First-principles data

* orthorhombic Co2RuSi2 (space group Fmmm): DFT-LDA calculated bandgap 0.0 eV
* tetragonal Zr2AgAl (space group P4/mmm): HSE V/N 19 Å^3/atom
* La2LiCuSi2 (space group P-6m2): r²SCAN+D4 average DOS within approximately ±0.2 eV of the Fermi level 0.147 states/eV per atom
* trigonal Si2TiS3Se3 (space group P3m1): optPBE-vdW average DOS within approximately ±0.2 eV of the Fermi level 0.103 states/eV per atom